We ran HSE06 on SnPd$_{5}$Si in P4/mmm and found that its formation energy is -0.8 eV per atom.
We ran SG4 on AuRb$_{2}$CsF$_{4}$ in Imm2 (remark: doubtful: it includes the strain energy of another functional's geometry) and found that its formation energy is -1.9 eV per atom.
When Al$_{3}$ScMg$_{2}$O$_{8}$ in R$\bar{3}$m is calculated with PBEsol, the formation energy is -3.1 eV per atom.
When Zn$_{2}$AuLaGe in I4mm is calculated with r2SCAN, the formation energy is -0.6 eV per atom.
When LiCdP in R-3m is calculated with SCAN+rVV10, the formation energy is -0.5 eV per atom.
We ran r2SCAN on Rh$_{6}$WV in P4/mmm and found that its formation energy is -0.3 eV per atom.
When AsTeCl in P63mc is calculated with GAM (remark: doubtful: it includes the strain energy of another functional's geometry), the formation energy is -0.3 eV per atom.
We ran PBEsol on IrPt$_{2}$Ge in Fmmm and found that its formation energy is -0.2 eV per atom.
When CoFe$_{3}$Sc$_{6}$Mg$_{2}$ in I4mm is calculated with r2SCAN, the formation energy is 0.0 eV per atom.
When HgMg$_{2}$BN$_{3}$ in P6$_{3}$/mmc is calculated with LDA, the formation energy is -0.8 eV per atom.
We ran r2SCAN+rVV10 on Pb$_{2}$RbCsBr$_{6}$ in Pmn2$_{1}$ (remark: doubtful: it includes the strain energy of another functional's geometry) and found that its formation energy is -1.7 eV per atom.
When InSc$_{2}$BN$_{4}$ in Pm is calculated with MS2 (remark: doubtful: it includes the strain energy of another functional's geometry), the formation energy is -0.8 eV per atom.